Calculated properties

We ran DFT (r2SCAN) on interstitially incorporated Sn in amorphous La2O3 (EF at midgap) (remark: not checked against measurements; a learned potential made the glass) and found that its ground-state charge state is 2 e. We ran HSE06 on r2SCAN geometries on interstitial Al at the C core of the basal 30° Shockley partial in SiC (P63mc) (4H polytype, Burgers vector 1/3⟨1-100⟩, line along ⟨11-20⟩, glide plane (0001), core structure: glide set, with its core atoms paired along the line, one defect per 12.3 Å of line) (remark: not checked against measurements) and found that its lowest-formation-energy charge state in the dislocation core, EF at midgap is 1 e, its thermodynamically stable defect charge state in bulk, midgap Fermi level is 3 e, its charge transition level ε(+1/-1) at the dislocation core, relative to the bulk VBM is 2.00 eV and its (+3/+1) transition level above the bulk valence band maximum for the defect in bulk material is 2.18 eV. We ran HSE06 on r2SCAN geometries on Ni interstitial at the As core of the vacancy-type Frank partial in GaAs (F-43m, No. 216) (Burgers vector b = 1/3⟨111⟩, dislocation line ∥ ⟨110⟩, stacking fault plane (111), most stable core found, defect spacing along the line 16.0 Å) (remark: not checked against measurements) and found that its lowest-formation-energy charge state in the dislocation core, EF at midgap is 1 e, its thermodynamically stable defect charge state in bulk, midgap Fermi level is 0.00 e and its (+1/0) transition level above the bulk valence band maximum for the defect in bulk material is 0.60 eV. We ran HSE06 on r2SCAN geometries on interstitial Ni at the core of the pure-edge Lomer dislocation with P core atoms in GaP (F-43m, No. 216) (Burgers vector 1/2⟨110⟩, line along ⟨110⟩, glide plane (001), core structure: 5/7 ring, one defect per 15.4 Å of line) (remark: not checked against measurements; the crystal between the cell's cores is strongly sheared) and found that its lowest-formation-energy charge state in the dislocation core, EF at midgap is 0.00 e, its thermodynamically stable defect charge state in bulk, midgap Fermi level is 0.00 e, its charge transition level ε(0/-2) at the dislocation core, relative to the bulk VBM is 1.36 eV and its (+1/0) transition level above the bulk valence band maximum for the defect in bulk material is 0.70 eV. When selenium on the nitrogen sublattice at a threading screw dislocation with b = [0001] in AlN (P6_3mc, No. 186) (pure screw, b = [0001] along its own line, minimum-energy core found, single defect in a cell 10.0 Å long along the line) is calculated with HSE06 on r2SCAN geometries (remark: not checked against measurements), the lowest-formation-energy charge state in the dislocation core, EF at midgap is 1 e, the thermodynamically stable defect charge state in bulk, midgap Fermi level is 1 e, the charge transition level ε(+1/0) at the dislocation core, relative to the bulk VBM is 3.91 eV and the (+1/0) transition level above the bulk valence band maximum for the defect in bulk material is 5.23 eV. We ran DD-PBE0 on r2SCAN geometries on lanthanum interstitial in hydrogenated SiCN glass, 21 at.% hydrogen (EF at midgap) (remark: not checked against measurements; the glass is a bond-switching model; the guest binds to a flaw of the glass in some cells) and found that its ground-state charge state is 1 e. We ran HSE06 on r2SCAN geometries on interstitially incorporated Co in amorphous WO3 (EF at midgap) (remark: not checked against measurements; a learned potential made the glass) and found that its ground-state charge state is 2 e. We ran HSE06 on r2SCAN geometries on interstitially incorporated Rh in amorphous Y2Si2O7 (EF at midgap) (remark: not checked against measurements; a learned potential made the glass) and found that its ground-state charge state is 1 e. When Ti interstitial at the Lomer dislocation in Ge (Fd-3m, No. 227) (Burgers vector 1/2⟨110⟩, line along ⟨110⟩, glide plane (001), core structure: 5/7 ring, one defect per 16.1 Å of line) is calculated with HSE06 on r2SCAN geometries (remark: not checked against measurements; an electronic state is unsure; the crystal between the cell's cores is strongly sheared), the thermodynamically stable defect charge state at the core, EF at 12% of the band gap above the VBM is 1 e, the most stable charge state in the bulk with the Fermi level 12% of the way up the gap is 2 e and the (+2/+1) transition level above the bulk valence band maximum for the defect in bulk material is 0.18 eV.